DFT results

## NiCuAuZn (space group #216)
r2SCAN meta-GGA results
electrons per atom (filled shells, Zn 3d): 10
band centre from the Fermi level (filled shells, Zn 3d): -7.51 eV

## Ba2SiSe2S2 (space group P21/m)
r2SCAN+rVV10 results
mean Bader basin volume (Ba): 26.9 Å³
mean Bader basin volume (Si): 6.7 Å³
mean Bader basin volume (Se): 38.3 Å³
mean Bader basin volume (S): 30.6 Å³

## V4Ru3Ir (space group #47)
r2SCAN meta-GGA results
permittivity at 633 nm (ε1): 5.9
permittivity at 633 nm (ε2): 32

## C15 TiCo2 (space group Fd-3m)
r2SCAN + spin-orbit coupling results
spin magnetisation: 0.64 T

## BaMgAlSi2 (space group #119)
r2SCAN meta-GGA results
shear modulus: 35.9 GPa
Young's modulus: 88.1 GPa
Poisson ratio: 0.23
density: 3.60 g/cm³
hydrostatic bulk modulus: 51.8 GPa
universal anisotropy index: 0.83

## Pd2MnAl (space group #123)
r2SCAN meta-GGA results
interband ε2 (0.5 eV): 50
interband ε2 (0.75 eV): 40
interband ε2 (1 eV): 25
interband ε2 (1.25 eV): 16
interband ε2 (1.5 eV): 12
interband ε2 (2 eV): 12

## Ba12AgAu6 (space group #204)
r2SCAN meta-GGA results
nearest neighbours (Au–Au): 2.96 Å
nearest neighbours (Ba–Au): 3.20 Å
nearest neighbours (Ba–Ag): 4.20 Å

## Sr3Mn2TiO9 (space group #164)
r2SCAN+U results
mean Bader basin volume (Sr): 14.8 Å³
mean Bader basin volume (Mn): 6.5 Å³
mean Bader basin volume (Ti): 6.6 Å³
mean Bader basin volume (O): 11.6 Å³